Computed values

HSE06 predicts that a defect pair of a substitutional Mg impurity at the Hf site and a substitutional N impurity at the O site in monoclinic HfO<sub>2</sub> in P2<sub>1</sub>/c, No. 14 (remark: Mg_Hf–N_O(+3) has rearranged away from the named sites) has a total magnetization for charge state q = +3 of 0 μ_B.
HSE06 predicts that a defect pair of a vacancy on the In sublattice and F at an interstitial site in bixbyite In<sub>2</sub>O<sub>3</sub> in Ia-3, No. 206 (remark: v_In–F_i(-2) can rearrange into a lower defect; the host may rearrange around v_In–F_i(-2); v_In–F_i can rearrange into a lower defect) has a total magnetization for charge state q = -2 of 0 μ_B.
HSE06 gives a defect pair of a substitutional C impurity at the Ga site and F at an interstitial site in GaN (remark: C_Ga–F_i can rearrange into a lower defect) a total magnetization for charge state q = +1 of 1 μ_B and a total magnetization for charge state q = 0 of 0 μ_B.
HSE06 predicts that a vacancy on the Si sublattice in 3C-SiC in F-43m, No. 216 (remark: v_Si(+1) can rearrange into a lower defect; v_Si can rearrange into a lower defect) has a total magnetization for charge state q = +1 of 1 μ_B.